PBEsol run on PtCo3Ni [R3m], +0.75% uniaxial strain along [010] finished: density of states within about 0.2 eV of the Fermi level = 1.136 states/eV per atom, spin polarisation near the Fermi level = -71.69 %, largest spin moment on one atom = 1.805 μB, energy relative to the unstrained cell = 0.664 meV/atom, uniaxial stress, positive in tension = 2.446 GPa
LDA run on CuBr2 [C2/m] finished: density of states within about 0.2 eV of the Fermi level = 0.664 states/eV per atom, mean Fermi velocity = 3.525 10⁵ m/s
LDA run on NiAlPb intermetallic [F-43m, No. 216] finished: density of states within about 0.2 eV of the Fermi level = 0.343 states/eV per atom, mean Fermi velocity = 9.474 10⁵ m/s
LDA run on Ga4AlN2As3 [R3m], -1% biaxial strain in the (0001) plane finished: density of states within about 0.2 eV of the Fermi level = 0.074 states/eV per atom